DFT results

## W₂CoTa in #216
DFT (LDA) results
remark: not the ground state
N(E) within ~0.2 eV of EF: 0.979 states/eV per atom
average band velocity magnitude at EF: 2.769 10⁵ m/s
spin polarization P close to the Fermi level: -1.37 %
highest spin magnetic moment among all atomic sites: 1.011 μ_B

## NbTi₂HfSi₄ in #47
vdW-DF results
N(E) within ~0.2 eV of EF: 0.571 states/eV per atom

## Au₂Ti in #139, -0.8% biaxial strain in the (001) plane
DFT-PBE results
N(E) within ~0.2 eV of EF: 0.562 states/eV per atom
average band velocity magnitude at EF: 2.354 10⁵ m/s
spin polarization P close to the Fermi level: 38.02 %
highest spin magnetic moment among all atomic sites: 0.286 μ_B

## Ni₃IrGe₂Si₂ in #6, +4.5% biaxial strain in the (100) plane
DFT-r2SCAN results
N(E) within ~0.2 eV of EF: 0.358 states/eV per atom

## Ta in #229, +1.5% biaxial strain in the (001) plane
RPBE results
N(E) within ~0.2 eV of EF: 1.387 states/eV per atom
average band velocity magnitude at EF: 5.655 10⁵ m/s
strain energy: 5.777 meV atom⁻¹
⟨σ∥⟩ (tension positive): 3.062 GPa

## VH2 in Fm-3m, on the lattice of TiH2
DFT-PBEsol results
N(E) within ~0.2 eV of EF: 0.572 states/eV per atom
average band velocity magnitude at EF: 3.015 10⁵ m/s
highest spin magnetic moment among all atomic sites: 0.000 μ_B

## Au₂LiRb in #123, at 2 GPa
MS2 results
N(E) within ~0.2 eV of EF: 0.220 states/eV per atom

## IrCu2 in P-3m1, -1.5% biaxial strain in the (0001) plane
DFT-PBE results
N(E) within ~0.2 eV of EF: 0.654 states/eV per atom
strain energy: 8.832 meV atom⁻¹
⟨σ∥⟩ (tension positive): -7.246 GPa